Calculated properties

Crystal	Case	Functional	Remark	Result
TaN/Al0.75Y0.25N/TaN stack in short circuit ((0001)-oriented wurtzite film, N-terminated (111) electrodes)	abrupt-interface single-domain slab with 8 cation planes, minority cations forming ordered zigzag chains, film lattice imposed in plane on NaCl-structure TaN, polarization directed toward higher plane numbers	r²SCAN+rVV10	not checked against measurements; the electrode is strained by up to 7.8%; an electrode reconstructed	out-of-plane polar cation–anion displacement in cation layer 7 0.57 Å; out-of-plane polar cation–anion displacement in cation layer 8 0.59 Å
Al in place of Hf at the 180° domain wall on (010) in polar orthorhombic (Pca21) HfO2	with the tetragonal pattern reversed and the polar layers in register, which is locally Pbca, at +1% biaxial strain across the polar axis, charge -1, defect at (0, 0, 0) of the non-polar parent's cell, one defect per 53 Å² of wall	LDA on r²SCAN+rVV10 geometries	not checked against measurements; uncorrected for its images' field, which can attract the wall	defect binding energy at the domain wall, where positive values favour binding 0.001 eV; absolute value of the defect energy difference between the two domains 0.000 eV
underdense amorphous InGaZnO4 of density 5.24 g/cm³	In atom (bonded to 6 O; 3.57 Å from the defect) at interstitial H (charge -1; as a hydroxyl; nearest metals Ga at 2.5 Å, In at 2.6 Å, In at 2.8 Å, In at 2.8 Å and In at 3.1 Å)	HSE06 on r²SCAN geometries	such values missed their lab check, which had only other elements; a learned potential made the glass; metals trap two of the electrons, and in HSE06 such forms are almost never as stable as charge +1; the sign means little, as η is near 1	¹¹⁵In NMR quadrupolar coupling parameter C_Q 198 MHz
bare Si(001)-2×1 surface	reaction AsH2C(CH3)3(g) → AsHC(CH3)3* + H* (dissociative adsorption; AsHC(CH3)3 goes to the Si atom and H to the Ge atom) at the two atoms of one dimer (bare Si and bare Ge), 2.36 nm² supercell	RPBE//r²SCAN+rVV10	not checked against measurements	adsorption energy before reaction (negative if bound) -0.61 eV; reaction energy relative to the separated reactants -0.99 eV